Cr$_4$Co$_3$IrC$_2$ [#8] by r2SCAN meta-GGA (remark: doubtful: it includes the strain energy of another functional's geometry) => energy relative to the composition-weighted average of Cr$_2$Ir$_2$C and Cr$_2$Co$_2$C in their R$\bar{3}$m forms 10.69 meV per atom